Calculated properties

[r2SCAN ΔSCF on r2SCAN+rVV10 geometries] clean (100) surface of MgO, surface Mg atom (bonded to 5 O, and to O of the adsorbate; 0.1 Å above the adsorbate-free surface's top heavy atom; one of 2 alike) beside intact adsorbed MoO2Cl2, surface coverage 0.71 nm⁻² (remark: its lab check passed, but had no case like this; a bond of the surface opens): core-level Mg 2p3/2 binding-energy shift (relative to the substrate's own line) = 0.70 eV, initial-state part of the Mg 2p3/2 shift (relative to the substrate's own line) = 0.57 eV, final-state (screening) part of the Mg 2p3/2 shift (relative to the substrate's own line) = 0.13 eV